Computed values

* Si(100)-(2×1), with one H on each dimer atom, band of the skeletal bend at N bonded to two C and Hf (mixed with the skeletal bend at Hf bonded to three N and Si; the higher in wavenumber of 2 such; 2 modes per cell) at the reacting site after the step Si-H* + Hf(NEtMe)4 → Si-Hf(NEtMe)3* + HNEtMe, 1.2 nm² cell: rev-vdW-DF2 (remark: not checked against measurements; the product may have lower forms) integrated IR absorption intensity per cell, polarised along the surface normal 7.7 km/mol
* OH-terminated amorphous SiO2 (4.1 OH nm⁻²), band of the torsion of OH bonded to Si (one mode per cell) at the reacting site after the step O-H* + SiH3(NiPr2) → O-SiH3* + HNiPr2, 1.5 nm² surface cell: r2SCAN+rVV10 (remark: not checked against measurements; one small patch, and a learned potential made the glass; the product may have lower forms; less sure, as it couples to atoms that were held) integrated IR absorption intensity per cell, polarised along the surface normal 25 km/mol